Simulation summary

Formula, Case, Theory, Remark, Result
a-SiO2 with 4.1 Si-CH3 groups/nm², "etch step (*O)3Si(CH3) + HF(g) → (*O)3SiF + CH4(g) (HF replacing CH3), initial d(Si-O) = 1.61, 1.64, 1.66 Å and d(Si-C) = 1.84 Å at the reacting Si, 1.84 Å bond broken, cell area 1.45 nm²", RPBE//r2SCAN+rVV10, r2SCAN+rVV10 missed its lab check on barriers; may include the release of crowding strain; one patch of a glass that a learned potential made; one site of one small amorphous model, activation barrier (from the adsorbed state) 2.08 eV; transition-state energy (relative to the separated reactants) 1.86 eV; reverse barrier (from the adsorbed products) 3.46 eV
Si(100)-(2×1) surface with one NH2 and one H per dimer and all NH2 groups aligned on one side of the row, "reaction aniline → NHPh* + H* (by N-H scission, opening one of the surface's Si-Si bonds), surface cell area 1.18 nm²", HSE06-D3(BJ)//r2SCAN+rVV10, r2SCAN+rVV10 missed its lab check on barriers; the saddle covers only part of the step, activation barrier (from the adsorbed state) 1.19 eV; transition-state energy (relative to the separated reactants) 0.45 eV
H-terminated Si0.5Ge0.5(100)-(2×1) surface with one H per dimer atom, "etch step (*Ge)(*GeH)(*Si)SiH + Cl2(g) → (*Ge)(*Si)SiHCl + *GeHCl (Cl2 breaking the Si-Ge dimer bond), initial bond lengths at one Si site: Si–H 1.49 Å, Si–Si 2.36 Å, Si–Ge 2.40 and 2.45 Å, cell area 1.22 nm²", HSE06-D3(BJ)//r2SCAN+rVV10 with a ωB97M-V cluster correction, r2SCAN+rVV10 missed its lab check on barriers; a lower path may exist; one random arrangement of the alloy, activation barrier (from the adsorbed state) 0.76 eV; transition-state energy (relative to the separated reactants) 0.61 eV; reverse barrier 3.97 eV; overall barrier (largest rise from any state to a later one) 0.76 eV